{"compound": "BiScO3", "space_group": "P63/mmc", "method": "GGA-PBEsol", "calculated minimum direct band gap [eV]": 1.782}
{"compound": "GeP", "system": "sheet, +1.2% biaxial strain in its plane", "method": "GGA-PBEsol", "⟨dNN⟩ [Å]": 2.355, "z_max − z_min of the atomic positions [Å]": 4.911, "shortest P nearest-neighbour distance [Å]": 2.345, "distance from phosphorus to the furthest atom in its first coordination sphere [Å]": 2.383}
{"compound": "SnHfSr2O6", "space_group": "P4/mmm", "system": "P = 6 GPa", "method": "PET-OMat-S (machine-learned potential)", "C44 [GPa]": 83.72}
{"compound": "RbSO2F", "space_group": "P21/m", "system": "+2% biaxial strain in the (001) plane, other dimensions held", "method": "LDA", "remark": "doubtful", "directional harmonic mean hole mass ⟨1/mh*⟩⁻¹ [m0]": 4.356}